DFT results

When a neutral Al vacancy (site 3 of 3) in Ga3Al3As2Sb4 in Pm (24-atom cell, from the pure elements) is calculated with r2SCAN (remark: doubtful), the formation energy is 2.84 eV. When a substitutional Cd impurity at the In site ($\mathrm{Cd_{In}}$) in intermetallic CuIn$_{2}$Bi$_{2}$ in C2/c (1 out of 12) is calculated with SOGGA (remark: doubtful: it includes the strain energy of another functional's geometry), the substitution energy is 0.14 eV. We ran r2SCAN on a neutral O interstitial in La2ScAlO6 in R3 (30-atom cell) and found that its largest shift of a host atom is 0.708 Å. We ran LDA on the (110) surface of magnesium copper phosphide MgCuP in F$\bar{4}$3m (8.2 Å thick) and found that its ionization energy is 3.88 eV. When neutral interstitial Zr ($\mathrm{Zr_{i}}$) in Zr$_{3}$TaSe$_{7}$Te in Cm (relative to the pure elements, supercell of 36 atoms) is calculated with BEEF-vdW (remark: doubtful: it includes the strain energy of another functional's geometry), the formation energy is -1.32 eV. We ran r2SCAN on the (10$\bar{1}$0) surface of intermetallic Ru$_{3}$Co in P6$_{3}$/mmc (9.1 Å thick) and found that its net magnetic moment is 0.58 μB/atom. We ran WC on the (100) surface of lutetium iron germanide LuFe$_{4}$Ge$_{2}$ in P4$_{2}$/mnm (10.5 Å thick) and found that its density of states within about 0.2 eV of the Fermi level is 0.758 states/eV per atom, its spin polarisation near the Fermi level is -6.28 % and its largest spin moment on one atom is 2.276 μB. When a substitutional Sb impurity at the Pb site ($\mathrm{Sb_{Pb}}$) (site 1 of 2) in magnesium lead sulfide MgPb$_{4}$S$_{5}$ in C2/m (1 out of 12) is calculated with WC, the calculated gap between filled and empty levels is 0.000 eV. When intermetallic Ba$_{2}$RuIrGa$_{6}$ in Fm$\bar{3}$m is calculated with r2SCAN, the density of states within about 0.4 eV of the Fermi level is 0.359 states/eV per atom. We ran PBEsol on Sr$_{2}$Ag$_{2}$NiO$_{2}$Se$_{2}$ in I4/mmm and found that its elastic constant C13 is 52.35 GPa, its elastic constant C33 is 76.58 GPa, its elastic constant C44 is 38.50 GPa, its largest spin moment on one atom is 0.591 μB, its Poisson's ratio (Hill average) is 0.304 and its longitudinal speed of sound in a polycrystal is 4.202 km/s. When the (110) surface of intermetallic CaYAuSn in F$\bar{4}$3m (7.8 Å thick) is calculated with mBEEF, the work function is 3.50 eV. When a neutral Zn antisite on the Cr site (Zn_Cr) in ZnB2CrO6 in R-3, #148 (relative to the pure elements, supercell of 40 atoms) is calculated with HSE06 (remark: doubtful: it includes the strain energy of another functional's geometry), the formation energy is 5.79 eV. When a neutral missing Pd atom ($\mathrm{v_{Pd}}$) (site 1 of 3) in yttrium palladium zinc silicide Y$_{2}$Pd$_{4}$ZnSi$_{3}$ in P$\bar{4}$m2 (calculated in a cell of 30 atoms) is calculated with optPBE-vdW, the density of states within about 0.4 eV of the Fermi level is 0.522 states/eV per atom. We ran LDA on a substitutional Bi impurity at the W site ($\mathrm{Bi_{W}}$) in tetragonal barium tungstate (1 out of 4) (remark: doubtful: it includes the strain energy of another functional's geometry) and found that its substitution energy is 8.59 eV. We ran r2SCAN on the (100) surface of intermetallic SrMgAg$_{5}$ in I$\bar{4}$m2 (10.8 Å thick) and found that its work function is 3.86 eV. When a neutral missing Au atom ($\mathrm{v_{Au}}$) in intermetallic ScPtAu in I4mm (calculated in a cell of 27 atoms) is calculated with HSE06, the density of states within about 0.4 eV of the Fermi level is 0.410 states/eV per atom. We ran HSE06 on a neutral missing Cu atom ($\mathrm{Va_{Cu}}$) (next to 4 Al, 2 Cu and 2 V) in intermetallic VCu$_{5}$Al$_{2}$ in Pmmm (relative to the pure elements, supercell of 32 atoms) (remark: doubtful: it includes the strain energy of another functional's geometry) and found that its formation energy is 0.87 eV. We ran r2SCAN+rVV10 on Sb substituting for Se in Mg3HgSe4 in P-43m (1 in 16) (remark: doubtful: it includes the strain energy of another functional's geometry) and found that its substitution energy is 3.21 eV. When the (0001) surface of α-hafnium (10.0 Å thick) is calculated with r2SCAN, the surface energy is 1.94 J/m2. When the (110) surface of intermetallic NbAu$_{4}$Ag in P4/mmm (4.1 Å thick) is calculated with LDA, the work function is 5.06 eV. When the (110) surface of Ba2MgAu in P4/mmm (11.4 Å film) is calculated with HSE06, the calculated band gap is 0.00 eV. When the (001) surface of CsHg2GaTe4 in I222 (14.1 Å film) is calculated with HSE06, the calculated smallest direct gap is 2.249 eV. We ran BLYP on the (100) surface of intermetallic MoCo$_{2}$Pt in I$\bar{4}$m2 (5.5 Å thick) and found that its density of states within about 0.2 eV of the Fermi level is 1.626 states/eV per atom, its spin polarisation near the Fermi level is -40.65 % and its largest spin moment on one atom is 1.603 μB. When a substitutional Ag impurity at the Au site ($\mathrm{Ag_{Au}}$) in intermetallic Ca$_{4}$AuBi$_{3}$ in P4/mmm (1 out of 4) is calculated with HSE06 (remark: doubtful), the density of states within about 0.4 eV of the Fermi level is 0.231 states/eV per atom. We ran r2SCAN on the (10$\bar{1}$0) surface of intermetallic Ti$_{2}$Ni$_{3}$Cu$_{3}$ in R32 (3.9 Å thick) and found that its work function is 4.03 eV. We ran PBEsol on a neutral missing P atom ($\mathrm{v_{P}}$) (site 3 of 8) in indium gallium aluminum phosphide In$_{2}$Ga$_{5}$AlP$_{8}$ in P3m1 (relative to the pure elements, supercell of 48 atoms) and found that its formation energy is 1.74 eV. When a substitutional Bi impurity at the Nb site ($\mathrm{Bi_{Nb}}$) in potassium niobium tin oxide K$_{2}$NbSnO$_{6}$ in Fm$\bar{3}$m (1 out of 4) is calculated with r2SCAN, the substitution energy is 8.19 eV. When a substitutional Ni impurity at the Si site ($\mathrm{Ni_{Si}}$) in lanthanum palladium gallium silicide LaPdGa$_{2}$Si in C2 (1 out of 5) is calculated with r2SCAN, the density of states within about 0.4 eV of the Fermi level is 0.376 states/eV per atom. We ran BEEF-vdW on LuScH2O2Se2 in Pm, No. 6 and found that its hole mass (harmonic mean over directions) is 0.714 m_e. When a neutral missing Ba atom ($\mathrm{v_{Ba}}$) in intermetallic Ba$_{3}$SrPt$_{3}$ in R$\bar{3}$ (relative to the pure elements, supercell of 28 atoms) is calculated with r2SCAN, the formation energy is 2.30 eV. When intermetallic Ti$_{4}$Al$_{3}$ in P6$_{3}$/m is calculated with SG4, the density of states within about 0.4 eV of the Fermi level is 0.770 states/eV per atom. We ran HISS on the (001) surface of Pt3Sn4 in C2/m (10.8 Å film) (remark: doubtful: it includes the strain energy of another functional's geometry) and found that its surface energy is 0.96 J/m2.